{"formula": "hydroxylated monoclinic HfO2(-111), with 2.3 terminal OH and 2.3 bridging OH per nm²", "case": "surface Hf atom (bonded to 6 O, and to N of the adsorbate; 1.7 Å below the adsorbate-free surface's top heavy atom; one of 2 alike) beside the adsorbed product of the step O-Hf(NMe2)3* → O-Hf(NMe2)(NMeCH2)* + HNMe2 (earlier: Hf(NMe2)4 binds at O-H and loses NMe2 as HNMe2), coverage 0.76 per nm²", "xc": "r²SCAN on r²SCAN+rVV10 geometries", "remark": "the product may have lower forms", "initial-state Bader charge of Hf (no core hole) [e]": 2.63, "final-state partial charge on Hf from Bader analysis, including the charge of the core hole [e]": 2.72, "initial-state Hf 4f7/2 CLS range over like atoms (max − min) [eV]": 0.25}